When V2Ni2Au in P4/mbm is calculated with OFR2, the DOS within ~0.2 eV of EF is 0.884 states/eV per atom.

When ScCa2TaO6 in Fm-3m is calculated with HSE06 hybrid DFT, the volume per atom is 12.9 Å³/atom.

When Sc3As2Se in C2/c is calculated with MACE-MPA-0 (machine-learned potential), the formation energy per atom is -1.50 eV atom⁻¹.

When YZnGa in P-6m2 is calculated with PET-OMAD-S (machine-learned potential), the frequency of the lowest Γ-point optical mode (negative values denote imaginary frequencies) is 91.18 1/cm.

When MoO3 in P6/mmm is calculated with r2SCAN meta-GGA, the frequency of the lowest Γ-point optical mode (negative values denote imaginary frequencies) is -427.5 1/cm.

We ran PET-OMat-S (machine-learned potential) on La3Cu in P4/mmm and found that its frequency of the lowest Γ-point optical mode (negative values denote imaginary frequencies) is 56.19 1/cm.

When Co5NiAl6 in Cmmm is calculated with r2SCAN meta-GGA, the lattice constant a is 4.003 Å, the length of lattice vector b is 12.01 Å, the c lattice constant is 5.651 Å, the D_calc is 6.299 g cm⁻³ and the mean nearest-neighbor separation is 2.444 Å.

When CdSe in P63/mmc (started as NiAs type) is calculated with HSE06+D3(BJ), the formation energy per atom is -0.60 eV atom⁻¹. When CdSe (α (hexagonal), P63mc) is measured, the formation enthalpy is -136 kJ/mol (298 K).

We ran HSE06 hybrid DFT on Sc2OsCu in P4/mmm and found that its compression modulus is 110 GPa.

We ran HISS on Pt5InGe in P4/mmm and found that its elastic constant C33 is 306.7 GPa, its elastic constant C44 is 87.13 GPa, its ν_VRH is 0.338, its longitudinal sound speed in the polycrystalline material is 4.385 km s⁻¹, its isotropic aggregate VS is 2.171 km s⁻¹ and its elastic Debye temperature θD is 287.4 K.

We ran r2SCAN meta-GGA on Sr4Sn3O10 in I4/mmm (+2.4% biaxial strain in the (100) plane, other dimensions held) (remark: doubtful: two programs disagree under PBEsol) and found that its strain energy is 16.11 meV/atom.

We ran HSE06 hybrid DFT on kesterite Cu2ZnSnS4 (+1.6% biaxial strain in the (110) plane) and found that its computed minimum direct band gap is 1.434 eV.

We ran DFT (PBEsol) on Ti7Rh6 in R-3m and found that its formation energy per atom is -0.60 eV atom⁻¹.

We ran BEEF-vdW on PtFe6Ni7 in P4/mmm (at 6 GPa) and found that its computed band gap is 0.00 eV.

We ran rev-vdW-DF2 on ZrAs2O6F2 in P-3m1 and found that its computed band gap is 3.51 eV.

When tetragonal YNbO4 in I41/a (+2% biaxial strain in the (001) plane) is calculated with mBJ (remark: doubtful), the hole effective mass (harmonic mean over directions) is 2.501 m_0.

We ran RPA@r²SCAN on Cs2MgH4 in I4/mmm (remark: doubtful: it includes the strain energy of another functional's geometry) and found that its formation energy per atom is -0.34 eV atom⁻¹.

When beta-Li3TaO4 in C2/c (-3% uniaxial strain along [100]) is calculated with r2SCAN meta-GGA (remark: doubtful), the me* is 1.85 m_0.

We ran MACE-MPA-0 (machine-learned potential) on KLaIn2Cl6 in R3 and found that its elastic constant C44 is 3.25 GPa, its ν_VRH is 0.405, its longitudinal sound speed in the polycrystalline material is 2.339 km s⁻¹, its isotropic aggregate VS is 0.933 km s⁻¹ and its elastic Debye temperature θD is 94.63 K.

We ran vdW-DF3-opt1 on W2CoNiAl4 in P4mm and found that its DOS within ~0.2 eV of EF is 0.557 states/eV per atom.

We ran DFT (PBEsol) on Sr2CaB6O12 in R-3 and found that its hole effective mass (harmonic mean over directions) is 2.600 m_0 and its 50th-percentile optical transition energy is 10.90 eV.

When Lu2Co2O3Se2 in I4/mmm is calculated with DFT (PBEsol) (remark: not the ground state), the elastic constant C13 is 43.35 GPa, the elastic constant C33 is 83.98 GPa, the elastic constant C44 is 17.25 GPa, the largest local magnetic moment (spin contribution) is 1.836 μB, the ν_VRH is 0.311 and the longitudinal sound speed in the polycrystalline material is 3.841 km s⁻¹.

We ran r2SCAN meta-GGA on CrCdO6I in P-31c and found that its largest local magnetic moment (spin contribution) is 2.804 μB and its ΔE vs. P312 order is -1.794 meV/atom.

When Au2CuIn in P4/mmm (on the lattice of Ni2CuIn) is calculated with MGGAC, the DOS within ~0.2 eV of EF is 0.228 states/eV per atom.

We ran SOGGA on Co2NiCu in P21/m (remark: doubtful: it includes the strain energy of another functional's geometry) and found that its formation energy per atom is 0.08 eV atom⁻¹.

When TaCo6Ti5 in Cmmm is calculated with r2SCAN meta-GGA, the D_calc is 7.907 g cm⁻³, the mean nearest-neighbor separation is 2.588 Å, the lattice constant a is 4.242 Å, the length of lattice vector b is 12.72 Å, the c lattice constant is 6.022 Å and the average distance from the Ti site to its first coordination shell is 2.691 Å.

We ran r²SCAN+D3(BJ) on C10H12N2 in P21/c (at 1.5 GPa) and found that its lattice constant a is 4.854 Å, its length of lattice vector b is 6.940 Å, its c lattice constant is 11.01 Å, its D_calc is 1.442 g cm⁻³, its mean nearest-neighbor separation is 1.094 Å and its d_min(H–first shell) is 1.013 Å.

When thiourea (CH4N2S) in Pnma (at 2 GPa) is calculated with HSE06+D3, the computed band gap is 4.36 eV.

When MgHfF6 in P-31c is calculated with DFT (PBEsol) (remark: doubtful), the me* is 4.89 m_0.

We ran DFT (PBEsol) on PdHgIn4 in P4/mmm and found that its DOS within ~0.4 eV of EF is 0.344 states/eV per atom.

We ran r2SCAN meta-GGA on Cu4CoAl5 in P4/mmm and found that its lattice constant a is 2.947 Å, its c lattice constant is 14.49 Å, its D_calc is 5.911 g cm⁻³ and its mean nearest-neighbor separation is 2.522 Å.

When Nb4GaC2 in R-3m is calculated with r2SCAN meta-GGA, the DOS within ~0.2 eV of EF is 0.402 states/eV per atom.